{"compound": "TiSnSi2O8", "space_group": "Immm", "method": "PBE", "electron effective mass [m0]": 1.65}
{"compound": "NiAs-type barium oxide", "space_group": "P6₃/mmc, No. 194", "system": "under uniaxial strain of -1.6% in the [11̄00] direction", "method": "SevenNet-l3i5+D3(BJ) (machine-learned potential)", "E_strain [meV per atom]": 1.327, "uniaxial normal stress (compression negative) [GPa]": -1.260}
{"compound": "GeSi₂O₆", "space_group": "C2, No. 5", "method": "HSE03", "calculated lowest direct band-gap energy E_dir [eV]": 6.393}
{"compound": "ordered PbZr₀.₅Hf₀.₅O₃", "space_group": "R3m, No. 160", "system": "under uniaxial strain of +0.8% in the [0001] direction", "method": "HSE06@PBE", "calculated lowest direct band-gap energy E_dir [eV]": 4.118}
{"compound": "SrCaPt₃O₈", "space_group": "R3m, No. 160", "method": "PBEsol", "remark": "doubtful: it includes the strain energy of another functional's geometry", "formation energy [eV per atom]": -1.45}
{"compound": "ordered Hf₀.₂₅Zr₀.₇₅S₂", "space_group": "Amm2, No. 38", "method": "SevenNet-0 (machine-learned potential)", "K_0 [GPa]": 116}
{"compound": "Ru2Co2PtAl5", "space_group": "P4mm", "method": "MACE-MPA-0 (machine-learned potential)", "lowest zone-centre optic mode frequency (negative when imaginary) [cm^-1]": 67.53}
{"compound": "Ag2ZnSiSe4", "space_group": "I-4", "method": "PBEsol", "electron effective mass [m0]": 0.08}